We ran HSE06 ΔSCF on r2SCAN+rVV10 geometries on a surface Y atom (bonded to 5 O, and to 2 C of the adsorbate; 1.6 Å below the adsorbate-free surface's top heavy atom) beside the adsorbed product of the step OH* + aniline → NHPh* + H2O on hydroxylated bixbyite Y2O3(111), with 3.1 bridging OH per nm² (coverage 0.52 per nm²) (remark: its lab check passed, but had no case like this; its calibration, in a metal, may not carry over; the product may have lower forms; less sure for a transition metal in a compound) and found that its Y 3d5/2 core-level binding energy (CLBE, from the surface's pre-adsorption vacuum level, aligned to one measured peak) is 160.23 eV. When the transition state of the gas-phase oxidative addition Ru(CH3)Cp(CO) + SiH2Cl2 → Ru(SiH2Cl)(CH3)CpCl(CO) (on the singlet potential energy surface) is calculated with ωB97X-D3(BJ), the imaginary-mode wavenumber (magnitude) is 79 cm⁻¹ and the Hirshfeld fragment charge (first reactant) is 0.11 e. We ran HSE06 on the (C_Ge–H_i) defect complex in α-Ge (net magnetization 1 μB (q = 0), 0 μB (q = -1), metastable geometry for q = -1) (remark: such barriers missed their lab check, and real ones can be far lower) and found that its classical activation energy for electron capture at charge 0, from the CC diagram is 0.00 eV, its Marcus barrier for conduction-band electron capture by the 0 charge state is 0.00 eV and its Eb (Marcus), hole capture, q = -1 is 0.12 eV. When BBB adsorbed on Mo(110) is calculated with rev-vdW-DF2, the minimum adsorbate–surface B–Mo distance is 2.13 Å and the longest boron-boron bond length in the adsorbate is 1.71 Å. When interstitial C at the coincidence interface of NiAl(110) with two sheets of graphene (most stable site, one solute atom per 1.04 nm², matched at 9:20 surface cells, rotated by 30°, graphene strained by 0.8% and -1.2%) is calculated with r2SCAN+rVV10 (remark: an idealized interface, with no sites tried inside the graphene), the nearest Ni neighbour distance from the C solute is 1.79 Å, the nearest Al neighbour distance from the C solute is 2.05 Å, the net Bader charge of the C solute is -1.91 e, the Hirshfeld magnetic moment on the C solute atom is 0.00 μ_B and the Voronoi volume of the C solute is 11.4 Å3. When Hf_i in monoclinic HfO2 (#14) (net magnetization 1 μB (q = +1), 0 μB (q = 0), metastable geometry for q = 0) is calculated with HISS + one-dimensional multiphonon theory with HSE06 coupling (remark: near or past the s-wave limit, so it only shows fast capture; such values missed their lab check badly, and real capture can be far faster), the direct MPE electron capture cross section at room temperature (initial charge +1) is 3.2e-13 cm². When the dissociation of adsorbed Co(CH3C(O)CHC(CH2)O) into adsorbed Co and adsorbed CH3C(O)CHC(CH2)O on Al/Co-terminated CoAl(110) is calculated with harmonic transition-state theory on RPBE//rev-vdW-DF2 (remark: may include the slab's own magnetism; the program warned about an electronic state; the saddle has no imaginary mode on a rigid slab), the log10(k_rev/s⁻¹) at 300 °C, per site at unit coverages is 8.9. When an O atom (in O2Ru; bonded to Ru) of reacted RuO4 (split into O2Ru (on Ru) and 2 × O (on Ru)) on Ru(0001)-(2×2) with 0.25 ML of O in hcp sites (at a coverage of 0.99/nm²) is calculated with r2SCAN ΔSCF on r2SCAN+rVV10 geometries (remark: its lab check passed, but had no case like this; other products may be lower), the BE(O 1s) relative to the Fermi edge with single-line experimental calibration is 529.47 eV. When one Xe atom in organosilicate glass (SiCOH) with CH3/Si = 1/3 (Si30C10O55H30 model) (most stable site in a single supercell, center 3.11 Å from the nearest unperturbed host atom, shortest guest–host distance d(Xe–H) = 3.24 Å) is calculated with r2SCAN on r2SCAN+rVV10 geometries (remark: not checked against measurements; the glass is a bond-switching model), the E_sol (vs. free gas, < 0 if bound) is -0.11 eV. We ran HSE06-D3(BJ)//r2SCAN+rVV10 on the reaction CH3* + H* → CH2* + H2(g) (elimination from an adsorbed fragment; the group's H leaves with the other site's H) at two neighbouring top atoms (C-CH3 and C-H) on (000-1)-oriented 4H-SiC with an otherwise H-saturated surface (calculated in a cell of 0.98 square nanometers) (remark: its k-points omit Γ, so the gap may be too wide) and found that its calculated electronic gap of the thin slab model with its surface states prior to the reaction step is 3.80 eV, its ε_HOMO of the starting slab relative to the vacuum level is -4.58 eV, its energy of the slab's lowest unoccupied state relative to the vacuum level before reaction is -0.78 eV, its calculated HOMO–LUMO gap of the thin slab at the TS (including surface states) is 1.55 eV, its calculated thin-slab band gap with surface states for the product surface after any gaseous product has desorbed is 1.61 eV and its post-reaction HOMO level of the slab relative to E_vac (any gaseous by-product removed) is -4.41 eV. When SiCl2SiCl3 adsorbed on Si-terminated tetragonal MoSi2(112) precovered with 3.2 CH per nm² (1.24 nm² cell) is calculated with RPBE//rev-vdW-DF2 (remark: the same calculation in rev-vdW-DF2 missed its lab check on clean surfaces), the formation energy referenced to gas-phase HCl, SiH4 and H2 is -3.83 eV and the change in adsorption energy relative to the clean surface (positive = weaker binding) is -0.06 eV. When Y-substituted Al0.75Sc0.25N in the layered hexagonal phase, kept flat, with Y at 2.08% cation-site occupancy (zero pressure, one Al35Sc12YN48 SQS) is calculated with r2SCAN+rVV10 (remark: not checked against measurements), the unit-cell parameter a is 3.410 Å and the lattice parameter c is 4.268 Å.